We ran r²SCAN+rVV10 on the β-Si3N4(10-10) surface bearing 4.5 NH2 and 4.5 NH per nm², with 4.5 HF per nm² adsorbed (1.32 nm² cell) and found that its Q_Bader (mean) of added H bound to 1 N is 0.41 e and its average H-N distance for added H with 1 bonded N neighbors is 1.021 Å. We ran r²SCAN+rVV10 on the polar Pca2₁ phase of ZrO2 with 3.12 cat.% Be and compensating vacancies on 1.56% of O sites ((001) film at 0% biaxial strain, one quasi-random Zr31BeO63 cell, uniform polarization reversal with the polar and spacer layers swapping roles) and found that its VTS per cation is 34.01 Å^3 and its calculated E_gap (at the transition state) is 4.42 eV. When the reaction HF(g) → HF(surface, split or whole) on initially bare diamond(100), with symmetric dimers (2×1), after adsorbing 4.0 HF per nm² (1.01 nm² cell) is calculated with HSE06//r²SCAN+rVV10 (remark: r2SCAN+rVV10 missed its lab check on metals; r2SCAN+rVV10's magnetism here may be an artefact), the average reaction energy from zero to this coverage is -3.21 eV and the mean energy of reaction for raising the coverage from 1.0 per nm² to this value is -3.22 eV. When the Zr–vacancy complex (Zr_{Hf}–V_{O}) in ferroelectric orthorhombic HfO2 (charge -1, spin 1/2, on the O site with 4 Hf at a mean 2.18 Å, about C1 symmetry, nucleus: O with 3 Hf at 2.11 to 2.22 Å and 1 Zr at 2.16 Å, 2.16 Å from the atom with the most spin) is calculated with r²SCAN on HSE06 geometries (remark: the electron may be partly the host's own), the ¹⁷O quadrupole coupling constant is -1.47 MHz and the spin density integrated over the atom's Voronoi cell is 0.039 electrons.